Simulation summary

Crystal; Space group; Method; Remark; Mixing energy relative to BeH₂ and BeF₂ in the I-42d structure [meV/atom]
monoclinic Be₂HF₃; C2; LAK; doubtful: it includes the strain energy of another functional's geometry; 24.44